Simulation summary

LaIrO₃ (Pnma)
functional: r²SCAN
mean Bader charge on lanthanum atoms: 2.15 e
mean Bader charge on iridium atoms: 1.37 e
mean Bader charge on oxygen atoms: -1.17 e

Na₂YbP₂O₇ (P1̄)
functional: r²SCAN
mean Bader charge on sodium atoms: 0.90 e
mean Bader charge on ytterbium atoms: 1.71 e
mean Bader charge on phosphorus atoms: 3.85 e
mean Bader charge on oxygen atoms: -1.60 e

Cs₂ZnSiTe₄ (Fddd)
functional: r²SCAN+rVV10
mean Bader charge on cesium atoms: 0.80 e
mean Bader charge on zinc atoms: 0.57 e
mean Bader charge on silicon atoms: 0.97 e
mean Bader charge on tellurium atoms: -0.78 e

HfTiCu₂Ge₄ (P4mm)
functional: r²SCAN
mean Bader charge on hafnium atoms: 1.56 e
mean Bader charge on titanium atoms: 1.35 e
mean Bader charge on copper atoms: -0.16 e
mean Bader charge on germanium atoms: -0.65 e

CrMnFe2 (P4mm)
functional: r²SCAN
mean Bader charge on chromium atoms: 0.33 e
mean Bader charge on manganese atoms: 0.02 e
mean Bader charge on iron atoms: -0.17 e

PtCu₂Zn₄ (I4/mmm)
functional: r²SCAN
mean Bader charge on platinum atoms: -1.08 e
mean Bader charge on copper atoms: -0.07 e
mean Bader charge on zinc atoms: 0.30 e

CuSc₆S₅ (C2/m)
functional: r²SCAN
mean Bader charge on copper atoms: -1.87 e
mean Bader charge on scandium atoms: 1.62 e
mean Bader charge on sulfur atoms: -1.57 e

Rb2SnBr5Cl (I4mm)
functional: r²SCAN+rVV10
mean Bader charge on rubidium atoms: 0.87 e
mean Bader charge on tin atoms: 1.85 e
mean Bader charge on bromine atoms: -0.59 e
mean Bader charge on chlorine atoms: -0.66 e

CaLaCrMoO₆ (Pc)
functional: r²SCAN+U
mean Bader charge on calcium atoms: 1.61 e
mean Bader charge on lanthanum atoms: 2.14 e
mean Bader charge on chromium atoms: 1.88 e
mean Bader charge on molybdenum atoms: 2.31 e
mean Bader charge on oxygen atoms: -1.32 e

Ca₂RhPtZn (Imm2)
functional: r²SCAN
mean Bader charge on calcium atoms: 1.35 e
mean Bader charge on rhodium atoms: -1.20 e
mean Bader charge on platinum atoms: -1.50 e
mean Bader charge on zinc atoms: 0.00 e

La₃ScMg₂ (P4/mmm)
functional: r²SCAN
mean Bader charge on lanthanum atoms: 0.54 e
mean Bader charge on scandium atoms: -0.51 e
mean Bader charge on magnesium atoms: -0.55 e

Ba₂Pd₄AgBi₃ (P4̄m2)
functional: r²SCAN+rVV10
mean Bader charge on barium atoms: 1.30 e
mean Bader charge on palladium atoms: -0.58 e
mean Bader charge on silver atoms: -0.12 e
mean Bader charge on bismuth atoms: -0.05 e

HfCrFeAl (F4̄3m)
functional: r²SCAN
mean Bader charge on hafnium atoms: 1.14 e
mean Bader charge on chromium atoms: -0.38 e
mean Bader charge on iron atoms: -1.42 e
mean Bader charge on aluminum atoms: 0.66 e

MnPd15Zn4 (P4/mmm)
functional: r²SCAN
mean Bader charge on manganese atoms: 0.98 e
mean Bader charge on palladium atoms: -0.22 e
mean Bader charge on zinc atoms: 0.58 e

Ag6ZnSn (Amm2)
functional: r²SCAN
mean Bader charge on silver atoms: -0.08 e
mean Bader charge on zinc atoms: 0.28 e
mean Bader charge on tin atoms: 0.23 e

CsTlZrCl₆ (P3̄1c)
functional: r²SCAN+rVV10
mean Bader charge on cesium atoms: 0.89 e
mean Bader charge on thallium atoms: 0.79 e
mean Bader charge on zirconium atoms: 2.46 e
mean Bader charge on chlorine atoms: -0.69 e

Cr₈N (P4₂/mnm)
functional: r²SCAN
mean Bader charge on chromium atoms: 0.20 e
mean Bader charge on nitrogen atoms: -1.64 e

YPt2GaGe (P4/nmm)
functional: r²SCAN
mean Bader charge on yttrium atoms: 1.84 e
mean Bader charge on platinum atoms: -1.28 e
mean Bader charge on gallium atoms: 0.45 e
mean Bader charge on germanium atoms: 0.28 e

Ag₃IrF₇ (Cm)
functional: r²SCAN
mean Bader charge on silver atoms: 0.81 e
mean Bader charge on iridium atoms: 2.11 e
mean Bader charge on fluorine atoms: -0.65 e

Sr2RhPt3As4 (P-4m2)
functional: r²SCAN
mean Bader charge on strontium atoms: 1.44 e
mean Bader charge on rhodium atoms: -0.31 e
mean Bader charge on platinum atoms: -0.74 e
mean Bader charge on arsenic atoms: -0.09 e

Na₂MgPdH₆ (P4/mmm)
functional: r²SCAN
mean Bader charge on sodium atoms: 0.87 e
mean Bader charge on magnesium atoms: 1.64 e
mean Bader charge on palladium atoms: -0.06 e
mean Bader charge on hydrogen atoms: -0.55 e

TiV3O9 (Cc)
functional: r²SCAN+U
mean Bader charge on titanium atoms: 2.46 e
mean Bader charge on vanadium atoms: 2.28 e
mean Bader charge on oxygen atoms: -1.03 e

Y₄PtPS₂ (P2/m)
functional: r²SCAN
mean Bader charge on yttrium atoms: 1.81 e
mean Bader charge on platinum atoms: -2.09 e
mean Bader charge on phosphorus atoms: -1.99 e
mean Bader charge on sulfur atoms: -1.58 e

Zn₂Al (I4/mmm)
functional: r²SCAN
mean Bader charge on zinc atoms: -0.22 e
mean Bader charge on aluminum atoms: 0.44 e

Tl₂AgCrS₄ (C2/c)
functional: r²SCAN+rVV10
mean Bader charge on thallium atoms: 0.65 e
mean Bader charge on silver atoms: 0.41 e
mean Bader charge on chromium atoms: 1.32 e
mean Bader charge on sulfur atoms: -0.76 e

Zn₂InGa₆ (C2/m)
functional: r²SCAN
mean Bader charge on zinc atoms: 0.00 e
mean Bader charge on indium atoms: 0.32 e
mean Bader charge on gallium atoms: -0.05 e

Au₆GaGe (P1̄)
functional: r²SCAN
mean Bader charge on gold atoms: -0.23 e
mean Bader charge on gallium atoms: 0.78 e
mean Bader charge on germanium atoms: 0.62 e

NdCu₃Fe₄O₁₂ (Im3̄)
functional: r²SCAN+U
mean Bader charge on neodymium atoms: 2.21 e
mean Bader charge on copper atoms: 1.28 e
mean Bader charge on iron atoms: 1.93 e
mean Bader charge on oxygen atoms: -1.15 e

Nb₃V₃B₄ (Amm2)
functional: r²SCAN
mean Bader charge on niobium atoms: 1.00 e
mean Bader charge on vanadium atoms: 0.79 e
mean Bader charge on boron atoms: -1.35 e

Ba₂BeN₂ (I4/mmm)
functional: r²SCAN
mean Bader charge on barium atoms: 1.38 e
mean Bader charge on beryllium atoms: 1.61 e
mean Bader charge on nitrogen atoms: -2.19 e

TlAg(CO3)2 (R-3)
functional: r²SCAN
mean Bader charge on thallium atoms: 1.75 e
mean Bader charge on silver atoms: 0.79 e
mean Bader charge on carbon atoms: 2.36 e
mean Bader charge on oxygen atoms: -1.21 e

Nb₂Fe₃Ru (R3̄m)
functional: r²SCAN
mean Bader charge on niobium atoms: 0.93 e
mean Bader charge on iron atoms: -0.20 e
mean Bader charge on ruthenium atoms: -1.26 e